Simulation summary

## ordered La4Ge2.5Sn0.5 (space group I-4), Ge-site Si (site 1 of 2), substitution level 1/10
HSE06 hybrid DFT results
energy of substitution: 0.46 eV

## MoS8VW2 (space group Imm2), S-site P (site 3 of 4), substitution level 1/16
r2SCAN+D3(BJ) results
mean density of states in a window of roughly ±0.4 eV centred on EF: 0.390 states/eV per atom

## Ir4CuGa3 (space group I4/mmm), (100) surface, 8.5 Å film
HISS results
computed electronic band gap: 0.00 eV

## Ge2Ti2V (space group P4/mbm)
GGA-PBEsol results
mean density of states in a window of roughly ±0.4 eV centred on EF: 0.651 states/eV per atom

## AgMg2Y (space group Cmcm), Y-site Hf, substitution level 1/8
SG4 results
mean density of states in a window of roughly ±0.4 eV centred on EF: 0.647 states/eV per atom

## Ir2P2Y (space group P4/nmm), (100) surface, 6.1 Å slab
r2SCAN+D3(BJ)-ATM results
surface energy γ: 1.60 J m-2

## Pt4Ag5 (space group I4/mmm)
r2SCAN meta-GGA results
mean density of states in a window of roughly ±0.2 eV centred on EF: 0.535 states/eV per atom

## Al13Ba7 (space group P-3m1), Al-site In (11-fold site), substitution level 1/26
HSE06 hybrid DFT results
mean density of states in a window of roughly ±0.4 eV centred on EF: 0.378 states/eV per atom

## CSi3Sn (space group Cm), neutral Sn monovacancy (4-fold site), 30-atom supercell
HSEsol results
mean density of states in a window of roughly ±0.4 eV centred on EF: 0.167 states/eV per atom

## CuNi3Y2 (space group P63/mmc), (10-10) surface, 13.2 Å slab
N12 results
mean density of states in a window of roughly ±0.2 eV centred on EF: 0.650 states/eV per atom

## TaNi2P2 (space group P-3m1)
GGA-PBEsol results
mean density of states in a window of roughly ±0.2 eV centred on EF: 0.545 states/eV per atom
Voigt–Reuss–Hill shear modulus: 65.08 GPa
Young's modulus (Voigt–Reuss–Hill average): 176.9 GPa
elastic constant C11: 314.3 GPa
elastic constant C12: 149.2 GPa
elastic constant C13: 161.9 GPa

## Hf6N5 (space group C2/m), (110) surface, 9.1 Å film
r2SCAN meta-GGA results
surface energy γ: 2.40 J m-2

## AgAu6Zr (space group C2/m), neutral Au monovacancy (next to 2 Ag, 8 Au and 2 Zr), 32-atom supercell
r2SCAN meta-GGA results
mean density of states in a window of roughly ±0.4 eV centred on EF: 0.392 states/eV per atom

## ordered Hf0.5Zr0.5TaSe4 (space group Cm), Ta-site W (site 2 of 2), substitution level 1/4
r2SCAN+rVV10 results
lattice parameter along the a axis: 25.60 Å
lattice constant b: 3.602 Å
unit-cell edge length c: 6.272 Å
average distance from the dopant site to its 6 nearest neighbors: 2.594 Å
ΔV_atom/V_atom: -0.396 %

## HfPtZn (space group P-62m)
r2SCAN meta-GGA results
lattice parameter along the a axis: 7.154 Å
unit-cell edge length c: 3.459 Å

## NO3Zr8 (space group C2/m), neutral Zr monovacancy (site 1 of 3), 36-atom supercell
r2SCAN+D3(BJ)-ATM results
mean density of states in a window of roughly ±0.4 eV centred on EF: 0.498 states/eV per atom

## Co4Ni (space group Immm)
GGA-PBEsol results
net spin moment: 1.42 μ_B/atom

## YAlO3 (space group Pnma), Ta substituting for Y, 1 in 8
DFT-LDA results
remark: doubtful: it includes the strain energy of another functional's geometry
energy of substitution: 7.09 eV

## Cd2O5U (space group C2/c), neutral U self-interstitial, 32-atom supercell
r2SCANh results
remark: doubtful
computed maximum gap around the Fermi energy: 1.053 eV

## Pb6S2SeTe3 (space group C2), neutral antisite Se on the S sublattice (site 1 of 2), pure-element reservoirs, 36-atom supercell
HSE06 hybrid DFT results
remark: doubtful: it includes the strain energy of another functional's geometry
formation energy E_f: -0.23 eV

## Ba2MgUO6 (space group Fm-3m)
HSE06 hybrid DFT results
computed maximum gap around the Fermi energy: 3.973 eV
computed energy separation between the highest filled and lowest empty states: 3.973 eV

## Ti3VC3 (space group Cmcm)
GGA-PBEsol results
computed electronic band gap: 0.00 eV

## AgAu2Sn (space group Cmc21)
AM05 results
remark: doubtful: it includes the strain energy of another functional's geometry
formation energy from the elements: 0.01 eV per atom

## GeHfO8Sn2 (space group P-4m2), neutral O monovacancy (next to 1 Hf and 2 Sn), pure-element reservoirs, 24-atom supercell
GGA-PBEsol results
formation energy E_f: 4.08 eV

## ordered Mg0.5Cd0.25Zn0.25O (space group Cmmm)
PBEsol+U results
electron effective mass m*: 0.21 mₑ

## CoMo2NiSi2 (space group R3m)
r2SCAN meta-GGA results
lattice parameter along the a axis: 3.872 Å
unit-cell edge length c: 19.53 Å

## In3Al2P2As3 (space group Cm)
PBE0 results
computed electronic band gap: 2.05 eV

## PtRu6Ta5 (space group Immm)
GGA-PBEsol results
remark: without LO-TO splitting
maximum zone-center phonon frequency (no LO-TO splitting): 237 cm-1

## MnS4Yb2 (space group Fd-3m), neutral antisite Yb on the Mn sublattice, pure-element reservoirs, 28-atom supercell
r2SCAN meta-GGA results
remark: doubtful: it includes the strain energy of another functional's geometry
formation energy E_f: -1.18 eV

## Al4Ni5Sc (space group P4/mmm), (110) surface, 4.1 Å slab
DFT-LDA results
E_vac − EF: 4.38 eV

## SrPtGa3 (space group Cmcm), (100) surface, 9.4 Å film
GGA-PBEsol results
E_vac − EF: 3.91 eV

## AgLa2Ni4P3 (space group P-4m2), neutral antisite La on the Ni sublattice (site 1 of 3), 30-atom supercell
HSE06 hybrid DFT results
mean density of states in a window of roughly ±0.4 eV centred on EF: 0.289 states/eV per atom